First-principles data

DFT (LDA) run on monoclinic CoAl2Si2 (space group C2/m, No. 12) finished: average DOS within approximately ±0.2 eV of the Fermi level = 0.289 states/eV per atom
TASK run on Cu2Sb-type MnAlGe (space group P4/nmm), -0.5% uniaxial strain along [100] finished: average DOS within approximately ±0.2 eV of the Fermi level = 0.411 states/eV per atom, electron spin polarization in an energy window around E_F = -27.54 %, highest spin moment of any atom = 3.144 μ_B [measured: unstrained MnAlGe (Cu2Sb type, P4/nmm): ordered moment 1.7 μB (for Mn, M(I) site)]
DFT-r2SCAN run on MoPt3 (space group Pm-3m), +1.5% biaxial strain in the (001) plane finished: average DOS within approximately ±0.2 eV of the Fermi level = 0.709 states/eV per atom, electron spin polarization in an energy window around E_F = 70.37 %, highest spin moment of any atom = 1.703 μ_B, E_strain = 6.480 meV per atom, mean in-plane stress σ_∥ (positive = tensile) = 4.568 GPa
vdW-DF2 run on cubic IrPd7 (space group Fm-3m, No. 225) finished: average DOS within approximately ±0.2 eV of the Fermi level = 1.982 states/eV per atom, G_Hill = 34.32 GPa, Young's modulus (Voigt–Reuss–Hill average) = 94.55 GPa, single-crystal elastic constant C11 = 151.3 GPa, single-crystal elastic constant C12 = 117.1 GPa, single-crystal elastic constant C44 = 54.49 GPa
DFT-PBEsol run on rhombohedral YNiCuZn (space group R3m, No. 160) finished: average DOS within approximately ±0.2 eV of the Fermi level = 0.559 states/eV per atom, mean magnitude of the group velocity on the Fermi surface = 5.186 10⁵ m/s
DFT-r2SCAN run on CaCrH6 (space group R-3) finished: average DOS within approximately ±0.2 eV of the Fermi level = 0.131 states/eV per atom, electron spin polarization in an energy window around E_F = 8.32 %
PBEsol+SOC run on tetragonal WFe2Ni (space group P4/mmm, No. 123), +1.6% equibiaxial strain in (001) finished: average DOS within approximately ±0.2 eV of the Fermi level = 0.948 states/eV per atom, highest spin moment of any atom = 0.974 μ_B, maximum absolute local orbital moment = 0.034 μ_B
DFT-HSE06 run on trigonal RuNb3C2N2 (space group P3m1, No. 156) finished: average DOS within approximately ±0.2 eV of the Fermi level = 0.308 states/eV per atom
HSE12s run on CoIr5Si3 (space group I-4m2) finished: average DOS within approximately ±0.2 eV of the Fermi level = 0.336 states/eV per atom
mBEEF run on rhombohedral Mg4Au3Ga (space group R-3m, No. 166) finished: average DOS within approximately ±0.2 eV of the Fermi level = 0.269 states/eV per atom
DFT-PBEsol run on cubic TiTaFePt (space group F-43m, No. 216) finished: average DOS within approximately ±0.2 eV of the Fermi level = 1.180 states/eV per atom, mean magnitude of the group velocity on the Fermi surface = 3.143 10⁵ m/s, electron spin polarization in an energy window around E_F = 0.43 %, highest spin moment of any atom = 1.607 μ_B
DFT-r2SCAN run on tetragonal Pd5Au2Cu (space group I4/mmm, No. 139) finished: average DOS within approximately ±0.2 eV of the Fermi level = 0.878 states/eV per atom